Q: What does DFT (r2SCAN) give for ZrTaN in P4/nmm?
A: The resistivity at 300 K (a) is 19 μΩ cm and the resistivity at 300 K (c) is 28 μΩ cm.

Task: estimate the PBEsol + spin-orbit coupling result for As1 P1 Sb2 Zr4 in P-3m1.
Answer: resistivity at 300 K (a) 33 μΩ cm and resistivity at 300 K (c) 50 μΩ cm